1. SrNaSb [Pnma]: r2SCAN+rVV10 hole effective mass in the heaviest direction 1.43 m₀, energy separation between the highest and second-highest valence bands at the VBM k-point 0.01 eV, smallest vertical gap to the next band up among states near the conduction band edge 0.00 eV, minimum energy spacing between the highest and second-highest valence bands near the band edge 0.00 eV, larger of the average electron and hole effective masses 0.67 m₀
2. chalcopyrite copper gallium sulfide: r2SCAN meta-GGA hole effective mass in the heaviest direction 1.05 m₀, energy separation between the highest and second-highest valence bands at the VBM k-point 0.13 eV, smallest vertical gap to the next band up among states near the conduction band edge 1.03 eV, minimum energy spacing between the highest and second-highest valence bands near the band edge 0.06 eV, larger of the average electron and hole effective masses 0.91 m₀ [measured: hole mass 0.69 m_e (chalcopyrite)]
3. NbGaSr₂O₆ [I4/mmm]: r2SCAN+rVV10 hole effective mass in the heaviest direction 3.14 m₀, energy separation between the highest and second-highest valence bands at the VBM k-point 0.00 eV, smallest vertical gap to the next band up among states near the conduction band edge 0.00 eV, minimum energy spacing between the highest and second-highest valence bands near the band edge 0.00 eV, abs(Ec↑ − Ec↓) 0.00 eV, magnitude of the exchange splitting of the valence band edge 0.00 eV
4. MnK₂SbCl [P4/nmm]: r2SCAN+rVV10 (remark: or more) hole effective mass in the heaviest direction 50 m₀